Simulation summary

* Al2CoCrRh2Ti2 (P-4m2): r²SCAN absorption of a small sphere in water (400 to 700 nm) 8.9 μm²/μm³, absorption of a small sphere in water (700 to 1350 nm) 3.3 μm²/μm³
* AuLi6Sn (R-3m): r²SCAN states at Fermi level with spin-orbit coupling 0.24 per eV per atom
* BaHAsO4·H2O (Pbca): HSE calculated least direct gap 6.16 eV, calculated band gap with spin-orbit coupling 6.16 eV
* Br5PbRbTl2 (Immm): r2SCAN shifted to the HSE06 gap with spin–orbit coupling calculated onset above band gap 0.00 eV, onset of direct absorption at 10 per μm 2.73 eV, direct absorption at 589 nm 0.00 per μm, efficiency of an ideal solar cell 0.5 μm thick by direct absorption 15.0 %
* Ti6Ga2C (P4/mmm): r²SCAN interband ε2 (3 eV) 16, interband ε2 (5 eV) 9.8
* MgRh2Zn2 (C2/m): r²SCAN colour CIELAB (L*) 80, colour CIELAB (a*) 0.00, colour CIELAB (b*) 2, colour CIELAB (C*) 2
* Na3As (sodium arsenide) (P6_3cm): r²SCAN mean electron mass 0.11 m_e
* AlSbSe4 (C2/m): HSE calculated band gap 0.00 eV
* Ni3P (trinickel phosphide) (P4_2/n): r²SCAN field gradient Vzz (P) -0.78 ×10²¹ V/m², field gradient's asymmetry (P) 0.85
* B2SiTi5 (I4/mcm): r²SCAN bulk modulus 162 GPa
* C9H18N2O2 (P-1): HSE calculated least direct gap 5.76 eV, calculated band gap with spin-orbit coupling 5.68 eV
* C5H11MnNO6 (Cc): r2SCAN+U+rVV10 net moment 0.00 μB/atom
* Rb3GaSe3 (C2/m): r2SCAN+rVV10 calculated band gap 2.52 eV
* Y2Cu2Si (C2/c): r²SCAN mean Bader basin volume (Y) 16.3 Å³, mean Bader basin volume (Cu) 19.1 Å³, mean Bader basin volume (Si) 23.5 Å³
* C18H34MgN4O14 (P-1): r2SCAN+rVV10 electron density of states mass 6.5 m_e, effective density of conduction states at 300 K 4.1e+20 per cm³, distance to the next conduction band 0.19 eV, hole mass 10 m_e, hole density of states mass 7.8 m_e, effective density of valence states at 300 K 5.4e+20 per cm³
* Y2GeP (Cmcm): r²SCAN interband ε2 (3 eV) 13, interband ε2 (5 eV) 8.1